First-principles data

* Mg-Pt-Cu compound Mg3Pt2Cu [Cmmm, orthorhombic]: AM05 calculated band gap 0.00 eV
* tantalum titanium carbide TaTi3C2 [Pm, monoclinic]: PBEsol bulk resistivity at room temperature 29.6 μΩ·cm
* titanium molybdenum nitride Ti3MoN2 [Imm2, orthorhombic]: WC (remark: doubtful: the average over energy may be far from the value at the Fermi level itself, and can even change the other way) electronic density of states near the Fermi level (within about 0.2 eV) 0.713 states/eV per atom
* Pd-Ni-Ga compound PdNi2Ga [P4/mmm, tetragonal], under biaxial strain of -1.6% in the (110) plane: AM05 calculated band gap 0.00 eV